{"compound": "CdAl4As4S", "space_group": "R3m", "method": "DD-r2SCANH with spin-orbit coupling", "bandgap difference (lowest direct − fundamental, DD-r2SCANH) [eV]": 0.14}
{"compound": "SrAgF4", "space_group": "I4/mcm", "method": "TASK", "calculated Eg,dir^TASK − Eg,fund^TASK [eV]": 0.89}
{"compound": "CsSnSeS2", "space_group": "P-1, #2", "method": "r2SCAN+rVV10", "heat of formation [eV per atom]": -0.86}
{"compound": "cubic spinel ZnIn2O4", "method": "r²SCAN", "calculated band-gap energy [eV]": 1.92}